Computed values

Calculations on an O atom (bonded to 2 In and 2 Zn; 2.91 Å from the defect) at interstitial H (charge -1; as H on metal; nearest metals Zn at 1.7 Å, Zn at 1.7 Å, Zn at 2.1 Å, In at 3.4 Å and Zn at 3.5 Å) in amorphous oxide of In and Zn in the atomic ratio 1:1 with HSE06 on r2SCAN geometries (remark: such values missed their lab check; a learned potential made the glass; usually not the lowest form at this charge; includes a lasting rearrangement of the glass; the sign means little, as η is near 1) yield an electric quadrupole coupling constant C_Q of the O-17 nucleus of -2.69 MHz.

With HSE06 on r2SCAN geometries, we obtain for an O atom (bonded to 4 In; 3.45 Å from the defect) at interstitial H (charge +1; as a hydroxyl; nearest metals In at 2.5 Å, In at 2.6 Å, In at 2.7 Å, Ga at 2.8 Å and Ga at 2.8 Å) in amorphous oxide of In and Ga in the atomic ratio 1:1 (remark: such values missed their lab check; a learned potential made the glass; includes a lasting rearrangement of the glass; the sign means little, as η is near 1) an electric quadrupole coupling constant C_Q of the O-17 nucleus of -2.98 MHz.